Computed values

a mean-field microkinetic model on optB88-vdW//rev-vdW-DF2 (worse than guessing on published processes) gives plasma-free ALD of Ir metal on Ir(111) by successive pulses of Ir(CH2CHCH2)3, O2 and NH3 (doses: 10 Pa for 2 s then 100 Pa for 10 s then 100 Pa for 10 s, with 5 s purges) (remark: this model missed its lab check; the precursor already loosens a ligand as it lands; the model has no sink for the precursor's carbon, so any that stays limits growth; no growth of Ir; that may be false, as this functional puts deposition too far uphill; the outcome rests on a by-product's vapour pressure, which is very unsure) a net Ir growth per cycle at 400 °C of -0.011 atoms/nm².